When Na2CdSiSe4 (space group No. 121) is calculated with PET-MAD-S 1.6 (machine-learned potential), the formation enthalpy is -0.94 eV/atom.
We ran DFT (PBEsol) on a (100) slab of Ta7Mo (approx. thickness: 9 Å, orientation: {110} (parent cubic basis), substitution: W for outermost Mo) and found that its vacuum work function is 4.83 eV.
When a (001) slab of Nb6Mo5Mn (space group No. 71) (6.7 Å thick film) is calculated with DFT (r2SCAN), the average nearest-neighbor distance ⟨dNN⟩ is 2.701 angstrom, the film thickness t from the outermost nuclear positions is 4.432 angstrom and the shortest interatomic distance d_min is 2.684 angstrom.
We ran SG4 on Nb-site Zr (next to 2 Al and 12 Nb) in Nb8Al (space group No. 69) (3.12% Zr doping) and found that its DOS near EF (about ±0.4 eV) is 1.105 states/eV per atom.
When the neutral Ti self-interstitial in TiNbF6 (space group No. 225) (32-atom host supercell) is calculated with DFT (PBEsol), the net μ_spin per cell is 16 μ_B and the largest atomic spin magnetic moment is 2.137 μ_B.
When a (110) slab of Ru2IrCuAl2 (space group No. 123) (8.4 Å thick film) is calculated with DFT (r2SCAN), the surface energy is 2.23 J m⁻².
We ran optB88-vdW on Mo-site Pb (next to 6 Mo and 2 Ta) in TaMo8 (space group No. 139) (1/24 substitution) and found that its DOS near EF (about ±0.4 eV) is 0.629 states/eV per atom.
We ran MACE-MPA-0+D3(BJ) (machine-learned potential) on GaSbO4 (space group No. 12) and found that its formation enthalpy is -1.73 eV/atom.
When a (100) slab of NbW8 (ca. 10 Å thick, outermost tungsten exchanged for tantalum) is calculated with DFT (PBEsol) (remark: doubtful), the DOS near EF (about ±0.2 eV) is 0.775 states/eV per atom.
We ran rVV10 on a two-dimensional crystal of CdI2-type CoBr2 (4-layer stack) and found that its net spin moment is 1.00 Bohr magnetons per atom.
We ran r2SCAN+rVV10 on ZrCu7Al5 (space group No. 8) and found that its DOS near EF (about ±0.4 eV) is 0.274 states/eV per atom.
When Mg-site Ca in orthorhombic MgSiN2 (1/8 substitution) is calculated with hybrid DFT (HSE06), the substitution energy E_sub is 0.41 eV.
We ran DFT (r2SCAN) on the (10-10) surface of Ti3Ni3Ge2Si (space group P-62m) (5.3 Å film) and found that its average nearest-neighbor distance ⟨dNN⟩ is 2.418 angstrom, its film thickness t from the outermost nuclear positions is 4.142 angstrom and its shortest interatomic distance d_min is 2.301 angstrom.
When Ge-site Ga (site 3 of 3) in Ge3Si (space group No. 51) (1/24 substitution) is calculated with DFT (LDA) (remark: doubtful: it includes the strain energy of another functional's geometry), the substitution energy E_sub is 0.36 eV.
We ran DFT (PBEsol) on a neutral Pt antisite on the Mg site (site 2 of 3) in Mg5Pt6Al (space group No. 71) (pure-element reservoirs, 24-atom supercell) and found that its defect formation energy is 1.34 eV.
We ran r2SCAN+D3(BJ) on Pt substituting for Al (site 4 of 7) in MoAl4 (space group Cm) (1 in 24) and found that its substitution energy E_sub is -0.96 eV.